formula, symmetry, case, functional, remark, surface energy per unit area [J/m2]
Fe2Rh5Ge(201) slab, Pbam, -, DFT (r2SCAN), -, 2.06
Al2TeS2, I41md, (101) surface, DFT (r2SCAN), may be polar, 0.74
RbLiZn3O4(40-1) slab, Cm, -, DFT (r2SCAN), may be polar, 0.64
PbS2(0001) slab, P-3m1, -, r2SCAN+rVV10, -, 0.16
CsMgBr3(20-21) slab, P6_3/mmc, -, r2SCAN+rVV10, -, 0.27
ScRh3Al2(0001) slab, P-3m1, -, DFT (r2SCAN), -, 2.19
Fe4CoAl(001) slab, P4/mmm, -, DFT (r2SCAN), -, 2.04
ordered Mg0.8Zn0.2Se(11-20) slab, R3m, -, r2SCAN+rVV10, -, 0.60
K2LiMnH6, P-3m1, (11-20) surface, DFT (r2SCAN), -, 0.37
LaVGe3(11-20) slab, P6_3/mmc, -, DFT (r2SCAN), -, 1.29
Li2CaSiSe4(310) slab, I-42m, -, DFT (r2SCAN), -, 0.44
Cs2V4O9(001) slab, I-42d, -, DFT (r2SCAN), may be polar, 0.89
Bi3ScO6(10-10) slab, R-3, -, DFT (r2SCAN), -, 0.41
NiRh3Zn4(111) slab, P4/mmm, spin-unpolarized, DFT (r2SCAN), -, 2.04
CoAlGe(102) slab, Pnma, -, DFT (r2SCAN), -, 1.47
Sr3SnS4, Cmmm, (201) surface, r2SCAN+rVV10, -, 0.46
Ag4Hg3Sn2Se9(1-10) slab, P1, -, r2SCAN+rVV10, may be polar, 0.40
SbAs(0001) slab, R3m, -, r2SCAN+rVV10, -, 0.32
D03 Fe3Ga, Fm-3m, (211) surface, DFT (r2SCAN), -, 2.03
L12 Ni3Al(111) slab, -, -, DFT (r2SCAN), -, 2.12
CuBeGaSe3(13-3) slab, Cc, -, r2SCAN+rVV10, -, 0.60
Co2CuGe2(011) slab, Pmma, -, DFT (r2SCAN), -, 1.53
Mn5Co6Ge, P-3m1, (0001) surface, DFT (r2SCAN), -, 2.22
LiHgPS4(100) slab, I-4, -, DFT (r2SCAN), -, 0.20